First-principles data

6H-Ba3SrTa2O9(10-14) slab; DFT-r2SCAN; VBM depth below vacuum: 5.01 eV
chalcopyrite zinc tin antimonide(110) slab; DFT-r2SCAN; VBM depth below vacuum: 4.69 eV